DFT results

Task: estimate the r2SCAN+rVV10 result for the Ca-La-Ir-Ni compound CaLaIrNi (space group Amm2) (remark: doubtful: it includes the strain energy of another functional's geometry).
Answer: formation energy -0.39 eV/atom

Task: estimate the GGA-PBEsol result for CuNi2InSb (copper nickel indium antimonide) (space group P3m1).
Answer: bulk modulus 131 GPa

Q: What does GGA-PBEsol give for Li2GeSe2Te (space group Imm2) (+1.5% biaxial strain in the (001) plane) (remark: doubtful)?
A: The mean electronic relative permittivity is 6.907 and the long-wavelength refractive index (mean over directions) is 2.628.

Q: What does optB86b-vdW give for MgSbAs (space group I212121)?
A: The hole mass (harmonic mean over directions) is 0.279 m_e and the energy of mixing from MgAs2 and MgSb2 in the I4122 structure is -5.328 meV/atom.

Q: What does HSE give for YSc2N (yttrium scandium nitride) (space group R-3m)?
A: The lowest optical phonon at the zone centre (negative if imaginary) is 43.69 cm⁻¹.

Q: What does HSE give for ordered Sc0.25Al0.75N (space group Amm2) ((010)-plane biaxial strain: +2%)?
A: The calculated smallest direct gap is 4.364 eV.

Task: estimate the MACE-MPA-0 (machine-learned potential) result for Sr2IrSnN2 (strontium iridium tin nitride) (space group Pmmm) (remark: without LO-TO splitting).
Answer: highest zone-center phonon 513 cm-1

Task: estimate the rVV10 result for Zr3Se4Te2 (space group P3m1) (remark: without LO-TO splitting).
Answer: highest zone-center phonon 236 cm-1

Q: What does MACE-MPA-0 (machine-learned potential) give for Lu2Cu2S2TeSe (space group Cm)?
A: The shear modulus (Hill average) is 26.39 GPa, the Young's modulus (Hill average) is 67.22 GPa, the Poisson's ratio (Hill average) is 0.274, the longitudinal speed of sound in a polycrystal is 3.524 km/s, the transverse speed of sound in a polycrystal is 1.968 km/s and the elastic Debye temperature is 230.1 K.

Task: estimate the PET-MAD-S 1.6 (machine-learned potential) result for ordered GaAs0.5Sb0.5 (space group Pmm2).
Answer: mean lattice thermal conductivity at 300 K 17.89 W/(m K) and mean lattice thermal conductivity at 300 K with a single isotope of each element 18.20 W/(m K)

Task: estimate the AM05 result for LiSrP (lithium strontium phosphide) (space group P-6m2) ((11-20)-plane biaxial strain: -2.4%).
Answer: volume 21.4 Å³/atom

Q: What does AM05 give for W3TaSi8 (tungsten tantalum silicide) (space group P4/mmm) (remark: doubtful: it includes the strain energy of another functional's geometry)?
A: The formation energy is -0.52 eV/atom.

Task: estimate the OFR2 result for the La-Ta-Ru compound LaTa2Ru3 (space group P4/mmm).
Answer: volume 17.6 Å³/atom

Task: estimate the HSE result for K4Cu4SeS3 (space group Imm2) (+2.4% (010) biaxial strain, out-of-plane dimension fixed).
Answer: mean distance to the nearest neighbour 2.700 Å, shortest distance from Cu to its first shell of neighbours 2.306 Å and longest distance from Cu to its first shell of neighbours 2.501 Å

Task: estimate the HSEsol+SOC result for the Mg-Zr-Pd-Al compound MgZrPdAl (space group F-43m) (keeping the MgZrPdZn lattice).
Answer: density of states within about 0.2 eV of the Fermi level 0.363 states/eV per atom and mean Fermi velocity 6.260 10⁵ m/s

Task: estimate the HSE result for the V-Mn-Ru compound VMnRu2 (space group P4/mmm).
Answer: calculated band gap 0.00 eV

Q: What does PET-OMat-S (machine-learned potential) give for Cu2SiSe3 (space group Imm2)?
A: The formation energy is -0.28 eV/atom.

Q: What does LDA+U give for CoBi2O6 (cobalt bismuth oxide) (space group P-31m) (uniaxially strained by +2.4% along [0001])?
A: The magnetic moment is 0.34 μB/atom.

Q: What does MACE-MPA-0 (machine-learned potential) give for Ba3SiSe2S2O (space group Cm)?
A: The formation energy is -1.85 eV/atom.

Q: What does GGA-PBEsol give for Cd2OS (space group Pnma) (remark: doubtful: it relaxed to a cell whose proportions differ from the given one's by over 8%)?
A: The calculated smallest direct gap is 0.282 eV.

Task: estimate the mBEEF result for Hf5TiS6 (hafnium titanium sulfide) (space group P-62m).
Answer: density of states within about 0.4 eV of the Fermi level 0.128 states/eV per atom and energy of mixing from TiS and HfS in the P-6m2 structure 2.813 meV/atom

Task: estimate the BEEF-vdW result for Rb3K3Hg3Te2Se (space group Imm2).
Answer: energy of mixing from RbKHgTe and RbKHgSe in the F-43m structure -0.139 meV/atom

Task: estimate the r²SCAN result for LaNbO4 (lanthanum niobium oxide) (space group Cmc21).
Answer: static dielectric constant 190.1
Measurements on LaNbO4 (phase not stated) find a static permittivity of 19.3 (ceramic, sintered at 1250 C).

Task: estimate the DFT-LDA result for CaCd2Zn2Te5 (calcium cadmium zinc telluride) (space group R3m).
Answer: volume 32.3 Å³/atom